Calculated properties

Within r2SCAN+rVV10, Ti6NaB10Sb2 (P-3m1) is found to have a density of 5.24 g/cm³, an energy above competing phases of 84 meV/atom, a cohesive energy of 6.14 eV/atom and a states at Fermi level of 0.27 per eV per atom.